Task: estimate the r2SCAN molecular dynamics result for one impact of a neutral 50 eV Ar atom on pristine monoclinic HfO2(-111) (incident along the normal, aimed at a point 0.1 Å from the highest Hf atom, on a line that passes 1.69 Å from O at the top and 0.10 Å from Hf 0.9 Å below the top, slab at 0 K, depths below the host's highest atom, negative above it) (remark: the pseudopotentials make the closest collision's repulsion too high; one trajectory, not a mean).
Answer: projectile kinetic energy at 0.8 fs 50.02 eV, projectile kinetic energy at 5 fs 50.04 eV, projectile kinetic energy at 9.2 fs 49.95 eV, projectile kinetic energy at 13.4 fs 49.00 eV, projectile kinetic energy at 17.7 fs 41.08 eV and projectile kinetic energy at 22.8 fs 2.25 eV

Task: estimate the r2SCAN molecular dynamics result for one impact of a neutral 4 eV Xe atom on pristine Pt(111) (incidence angle 45° from the surface normal, impact parameters 0.88 and 1.29 Å to two top-layer Pt atoms, slab at 0 K, depth measured from the topmost host atom, positive inward) (remark: one trajectory, not a mean).
Answer: projectile kinetic energy at 1.3 fs 4.07 eV, projectile kinetic energy at 27.2 fs 4.10 eV, projectile kinetic energy at 53.6 fs 4.12 eV, projectile kinetic energy at 80.2 fs 3.99 eV, projectile kinetic energy at 107.6 fs 3.50 eV and projectile kinetic energy at 137.2 fs 2.31 eV